Simulation summary

BaCeAc3O7 [R3m] by r²SCAN -> mean atomic volume 18.3 Å^3/atom
Cs2NiP2 [Cmcm] by r²SCAN -> shear elastic modulus 12 GPa, Young's modulus 30 GPa
EuClF [P-62m] by r²SCAN (remark: the magnetic order is undecided) -> net spin moment 2.33 μ_B/atom
Cu2AsP3 [P-1] by HSE06 -> theoretical E_gap 1.30 eV